Compound; Space group; System; Method; Remark; Highest Γ-point phonon frequency [1/cm]
CuPt-ordered InGaSb2; R3m; -; PBE; without LO-TO splitting; 199
spinel Y2CdSe4; Fd-3m, cubic; -; MACE-MPA-0 (machine-learned potential); without LO-TO splitting; 205
B2 PtTi; Pm-3m; -; EAM (force field); without LO-TO splitting; 204
CsRbClI; R3m, rhombohedral; -; PET-OMAD-S (machine-learned potential); without LO-TO splitting; 102
ScGaAl2O6; R3, rhombohedral; -; SevenNet-l3i5 (machine-learned potential); without LO-TO splitting; 682
vanadium(III) nitride; P63/mmc, hexagonal; (0001) in-plane biaxial strain of -1%; PET-OMat-S (machine-learned potential); without LO-TO splitting; 680
fluorite-type cobalt disilicide; -; sheared by +4.5% between the [001] and [110] axes; GFN1-xTB (tight binding); without LO-TO splitting; 344
ordered ZrGe0.75Sn0.25; P3m1, trigonal; -; PET-MAD-S 1.6 (machine-learned potential); without LO-TO splitting; 244